First-principles data

Li4TaBiNb2O12 (R3), +3% uniaxial strain along [0001]; PBEsol; mean electron mass: 2.30 m_e